Simulation summary

Q: What does HSE06 give for ZrMgN2 in R-3m (under biaxial strain of -1% in the (0001) plane)?
A: The calculated direct gap Eg,dir is 3.087 eV.

Q: What does PBEsol give for SnSrN in P4/nmm?
A: The lowest Γ-point phonon frequency excluding acoustic modes (imaginary reported as negative) is 76.71 cm-1, the phonon-limited in-plane resistivity ρab at 300 K is 11.12 micro-ohm cm, the phonon contribution to the c-axis resistivity at 300 K is 125.5 micro-ohm cm, the EPC constant λ is 0.401 and the average distance an electron travels between collisions at 300 K is 13.76 nm.

Q: What does r2SCAN give for ZrSiO4 in I41/amd?
A: The G_VRH is 107.3 GPa, the aggregate Young's modulus Y (VRH) is 278.2 GPa, the C11 is 421.5 GPa, the C12 is 66.30 GPa, the C13 is 154.2 GPa and the C33 is 480.3 GPa.
Measurements on ZrSiO4 (I41/amd) find a shear modulus of 109 GPa (zircon, single crystal, 298 K, isotropic average, nonmetamict), a Young's modulus of 230 GPa (zircon, 298 K), a C11 of 423.7 GPa (zircon, single crystal, nonmetamict), a C12 of 69.2 GPa (zircon), a C13 of 149 GPa (zircon, single crystal, 298 K, nonmetamict) and a C33 of 490 GPa (zircon, single crystal, set iii of three).

Task: estimate the PBEsol result for LiNa2 in Cmcm.
Answer: B0 9 GPa